DFT results

| Compound | Symmetry | Method | Result |
|---|---|---|---|
| Fe4Ge | I4/m | r2SCAN | largest atomic magnetic moment 2.70 μ_B; magnetization 1.97 T; magnitude of the spin polarization at the Fermi level 34 %; energy of the lowest non-ferromagnetic order relative to the ferromagnetic state 73 meV per magnetic atom |
| Mg5O6V | C2/m | r2SCAN+U | largest atomic magnetic moment 2.24 μ_B; magnetization 0.00 T; energy of the lowest non-ferromagnetic order relative to the ferromagnetic state -4 meV per magnetic atom |